Simulation summary

formula, symmetry, case, method, remark, transition level above valence band (-2/-3) [eV], transition level below conduction band (-2/-3) [eV]
monoclinic HfO2, P21/c, "Si on Hf's site next to Si on Hf's site, net spin 0 μB at charge -2 and 1 μB at charge -3, in a metastable form at charge -2", DD-r2SCAN, one charge is never the lowest (negative U); the pair isn't bound at some charges, 5.98, 0.60